DFT results

| Formula | Space group | System | Functional | Remark | Electric dipole moment of one repeat length of step (positive for work function change ΔΦ < 0) [D] |
|---|---|---|---|---|---|
| Ir (iridium) | Fm-3m | B step edge (close-packed, triangular microfacet) on the (111) face, no reconstruction, monolayer-high, from the (553) vicinal surface with 10.2 Å wide terraces | DFT-PBEsol | such dipoles came out smaller than the few measured ones | 0.184 |
| MoSi2 (moly disilicide) | - | surface step with line direction [3-31] on the (110) plane, C11b structure, unreconstructed, one layer high, from the vicinal (4 3 -3) surface with terraces 7.9 Å wide | DFT-PBEsol | such dipoles came out smaller than the few measured ones | 0.064 |
| Cu (copper) | Fm-3m | surface step with line direction [1-10] on the (110) plane, no reconstruction, monolayer-high, from the (3 3 -1) vicinal surface with 5.3 Å wide terraces | LDA on rescaled PBEsol geometries | such dipoles came out smaller than the few measured ones | -0.030 |
| CoSi2 (cobalt disilicide) | - | B step edge (close-packed, triangular microfacet) on the (111) face, CaF2 structure, single-trilayer step on unreconstructed (110) vicinal, complete Si/Co/Si terraces of width 4.3 Å, next-to-lowest-energy PBEsol edge termination at the center of the chemical potential window, 3-coordinate Si as its least coordinated site, 1 additional Si per edge repeat compared with bulk plus terraces | LDA on rescaled PBEsol geometries | such dipoles came out smaller than the few measured ones | 0.103 |
| Mo | Im-3m | step along [1-11] on the (110) surface, unreconstructed, one layer high, from the vicinal (6 5 -1) surface with terraces 14.1 Å wide | RPBE on rescaled PBEsol geometries | such dipoles came out smaller than the few measured ones | 0.152 |
| Al3Sc (scandium trialuminide) | - | B step edge (close-packed, triangular microfacet) on the (111) face, L12 structure, unreconstructed, one layer high, from the vicinal (221) surface with terraces 8.3 Å wide, second lowest-energy edge termination in PBEsol at midway chemical potentials, whose least coordinated atom is Al with 7 neighbours, with 0.33 fewer Sc atoms per period than the crystal and its terraces would have | LDA on rescaled PBEsol geometries | such dipoles came out smaller than the few measured ones | 0.283 |
| NiSi2 (nickel disilicide) | - | open ledge with line direction [11-2] on the (111)-oriented surface, cubic fluorite, unreconstructed, terrace termination: full Si-Ni-Si layer, step height: one layer, vicinal plane: (021), terrace width: 3.8 Å, edge: lowest in PBEsol energy at midpoint μ, least coordinated edge atom: Si (CN 6), Si excess over bulk and terraces: 1 per period | LDA on rescaled PBEsol geometries | such dipoles came out smaller than the few measured ones | -0.246 |
| WSi2 (tungsten silicide) | - | surface step with line direction [3-31] on the (110) plane, C11b structure, unreconstructed, one layer high, from the vicinal (4 3 -3) surface with terraces 7.9 Å wide | DFT-PBEsol | such dipoles came out smaller than the few measured ones | 0.056 |
| RuAl (ruthenium monoaluminide) | Pm-3m | surface step with line direction [001] on the (110) plane, single-height step on vicinal (320) with 10.5 Å wide terraces, no reconstruction, PBEsol lowest-energy edge at midpoint chemical potentials, minimum coordination number 8 at Al, 0.5 extra Al atoms per repeat unit with respect to the bulk and terraces | LDA on rescaled PBEsol geometries | such dipoles came out smaller than the few measured ones | 0.230 |
| TiN (titanium mononitride) | Fm-3m | surface step with line direction [011] on the (100) plane, unreconstructed single-layer step, vicinal (3 -1 1) surface, terrace width 4.5 Å, second most stable edge termination in PBEsol at mid-range chemical potentials, lowest-coordinated atom Ti (CN 3), deficit of 0.5 N atoms per period relative to bulk and terraces | RPBE on rescaled PBEsol geometries | such dipoles came out smaller than the few measured ones | -0.178 |